Computed values

Formula; System; Functional; Remark; Initial-state O 1s core-level binding-energy shift relative to the perfect crystal (single atom 2.6 Å from the defect center, lower value of the 2 inequivalent sites at that distance) [eV]; Initial-state ΔEB(O 1s) w.r.t. perfect crystal (one atom at r = 2.6 Å from defect center, higher-valued of 2 site types at this r) [eV]; Initial-state O 1s BE shift vs. pristine bulk (one atom, 2.8 Å from defect center) [eV]; Initial-state O 1s core-level binding-energy shift relative to the perfect crystal (single atom 2.9 Å from the defect center, lower value of the 2 inequivalent sites at that distance) [eV]; Initial-state ΔEB(O 1s) w.r.t. perfect crystal (one atom at r = 2.9 Å from defect center, higher-valued of 2 site types at this r) [eV]; Initial-state O 1s BE shift vs. pristine bulk (one atom, 3.2 Å from defect center) [eV]
m-HfO2; C incorporated on the O sublattice paired with N incorporated on the O sublattice, charge +1, on the O site with 3 Hf at 2.04 to 2.14 Å; r2SCAN; such values missed their lab check; 0.20; 0.37; 0.36; 0.12; 0.51; 0.17